Computed values

With r2SCAN meta-GGA, we obtain for PrMo₆S₈ [R3̄] a permittivity at 633 nm (ε1) of 19 and a permittivity at 633 nm (ε2) of 12.

With r²SCAN+rVV10, we obtain for Rb₃Ho₃ThTe₈ [R3̄m] a distance to the next valence band of 0.00 eV.

Calculations on Hf₃CuO [Cmcm] with r2SCAN meta-GGA yield a colour CIELAB (L*) of 76, a colour CIELAB (a*) of 0.00, a colour CIELAB (b*) of 2 and a colour CIELAB (C*) of 3.

Calculations on dimanganese phosphide [P4/nmm] with r2SCAN meta-GGA yield an energy of formation of -0.55 eV/atom.

With r2SCAN meta-GGA, we obtain for NpMn2 [Fd-3m] a sizes of spin moments (with spin-orbit coupling, Np) of 3.86 μB, a sizes of spin moments (with spin-orbit coupling, Mn) of 3.30 μB and a net spin moment (with spin-orbit coupling) of 2.00 μB per formula unit.

Calculations on Ca2AuAs2 [C2/m] with HSE06 hybrid DFT yield a calculated band gap of 0.00 eV.

With r2SCAN meta-GGA, we obtain for Sr₄ZrTi₃O₁₂ [Pmmm] a mean Bader charge (Sr) of 1.63 e, a mean Bader charge (Zr) of 2.63 e, a mean Bader charge (Ti) of 2.34 e and a mean Bader charge (O) of -1.35 e.

Calculations on TlPb₂NpBr₈ [P2/m] with r²SCAN+rVV10 yield an effective density of valence states at 300 K of 6.3e+20 per cm³, a distance to the next valence band of its spin of 0.05 eV and a distance to the valence top of the other spin of 1.02 eV.

With r2SCAN meta-GGA, we obtain for CsLuTe₃O₈ [R3̄] a nearest neighbours (Te–O) of 1.85 Å, a nearest neighbours (Lu–O) of 2.21 Å and a nearest neighbours (Cs–O) of 3.11 Å.

Calculations on monoclinic tungsten(IV) oxide with r²SCAN+U yield an elastic constant (C44) of 298 GPa, an elastic constant (C55) of 99.5 GPa, an elastic constant (C66) of 102 GPa, an elastic constant (C15) of -17.7 GPa, an elastic constant (C25) of -3.4 GPa and an elastic constant (C35) of -2.0 GPa.

With r2SCAN meta-GGA, we obtain for Fe₂Rh [Cmmm] an interband ε2 (0.5 eV) of 36, an interband ε2 (0.75 eV) of 58, an interband ε2 (1 eV) of 39, an interband ε2 (1.25 eV) of 31, an interband ε2 (1.5 eV) of 28 and an interband ε2 (2 eV) of 25.

Calculations on CdPtUO₆ [P3̄1c] with r2SCAN meta-GGA yield a nearest neighbours (Pt–O) of 2.02 Å, a nearest neighbours (U–O) of 2.09 Å and a nearest neighbours (Cd–O) of 2.30 Å.

Calculations on InGa4Te7 [Pmn21] with r²SCAN+rVV10 yield an electrons per atom (filled shells, Te 5s) of 1.7, a band centre from the valence band top (filled shells, Te 5s) of -10.93 eV, an electrons per atom (filled shells, Te 5p) of 4.2 and a band centre from the valence band top (filled shells, Te 5p) of -2.47 eV.

With r2SCAN meta-GGA, we obtain for Ca2Ir3AuGe4 [P-4m2] a plasma frequency of 3.88 eV, a rms Fermi velocity of 4.40 ×10⁵ m/s, a resistivity times mean free path of 15.1 ×10⁻¹⁶ Ω m², a lowest plasma frequency of 2.44 eV, a highest plasma frequency of 4.43 eV and a resistivity times mean free path along best axis of 11.8 ×10⁻¹⁶ Ω m².

With r²SCAN+rVV10, we obtain for Rb₂Li₂HfSe₄ [C2/m] a hole mass (along b) of 0.30 m_e, a hole mass (at 2° from a) of 1.3 m_e and a hole mass (at 2° from the normal to the ab plane) of 40 m_e.

With r2SCAN meta-GGA, we obtain for TaWCr₂ [Fm3̄m] a nearest neighbours (Ta–Cr) of 2.64 Å and a nearest neighbours (W–Cr) of 2.64 Å.

With r2SCAN meta-GGA, we obtain for Sc₈CoCu₂ [P1̄] a volume of 20.5 Å³/atom.

Calculations on ZrPd4Zn2In [P4/mmm] with r2SCAN meta-GGA yield a resistivity times mean free path along worst axis of 17.7 ×10⁻¹⁶ Ω m².

With r2SCAN meta-GGA, we obtain for Hf₄GaSnN₂ [P6̄m2] an elastic constant (C11) of 284 GPa, an elastic constant (C12) of 89.7 GPa, an elastic constant (C13) of 119 GPa, an elastic constant (C33) of 273 GPa and an elastic constant (C44) of 112 GPa.

Calculations on MnFeRh14 [P4/mmm] with r2SCAN meta-GGA yield a mean Bader charge (Mn) of 0.90 e, a mean Bader charge (Fe) of 0.77 e and a mean Bader charge (Rh) of -0.12 e.

With r2SCAN meta-GGA, we obtain for Y₂Ga₂Se [R3̄m] an elastic constant (C11) of 174 GPa, an elastic constant (C12) of 41.1 GPa, an elastic constant (C13) of 41.1 GPa, an elastic constant (C33) of 112 GPa, an elastic constant (C44) of 59.0 GPa and an elastic constant (C14) of -18.5 GPa.

With r2SCAN meta-GGA, we obtain for Hf₂ZrRh₃ [P4/mmm] a states at the Fermi level of 0.81 per eV per atom.

Calculations on Zn₂SiO₅ [Imm2] with r2SCAN meta-GGA yield a calculated least direct gap of 2.94 eV.

Calculations on ordered Hf₂Ge₀.₅Si₀.₅ [I422] with r2SCAN meta-GGA yield a permittivity at 633 nm (ε1) of 4.7 and a permittivity at 633 nm (ε2) of 16.

Calculations on Fe₇Ga₃ [C2/m] with r2SCAN meta-GGA yield an elastic constant (C46) of 0.1 GPa.

Calculations on Ho2Ni2Al [Immm] with r2SCAN meta-GGA yield an interband ε2 (3 eV) of 12 and an interband ε2 (5 eV) of 5.9.

Calculations on PmZnSbO [P4/nmm] with r²SCAN shifted to the HSE06 gap yield a refractive index at 589 nm (across c) of 3.85 and a refractive index at 589 nm (along c) of 3.53.

Calculations on Sc₅Ni₂Ir [I4/mcm] with r2SCAN meta-GGA yield a field gradient Vzz (Ni) of 4.22 ×10²¹ V/m², a field gradient's asymmetry (Ni) of 0.57, a quadrupole coupling size (Ni) of 16.5 MHz and a highest NQR line (Ni) of 8.70 MHz.

With r2SCAN meta-GGA, we obtain for Ca₂RhNbO₆ [P2₁/c] a field gradient Vzz (Ca) of -2.10 ×10²¹ V/m², a field gradient's asymmetry (Ca) of 0.19, a quadrupole coupling size (Ca) of 2.07 MHz, a highest NQR line (Ca) of 0.442 MHz, a field gradient Vzz (Rh) of 1.53 ×10²¹ V/m² and a field gradient's asymmetry (Rh) of 0.70.

With HSE06 hybrid DFT, we obtain for Ba₂UNbO₆ [C2/m] a sizes of the largest moments within atomic spheres (U) of 1.68 μB and a sizes of the largest moments within atomic spheres (Nb) of 0.45 μB.

With r²SCAN+rVV10, we obtain for Ac2SnAt2 [R-3m] a hole mass (in the ab plane) of 0.99 m_e and a hole mass (along c) of 11 m_e.

Calculations on Ba₁₃Sn₈Si₆As₂₂ [I4̄2m] with r²SCAN+rVV10 yield a hole mass (in the ab plane) of 2.2 m_e and a hole mass (along c) of 4.8 m_e.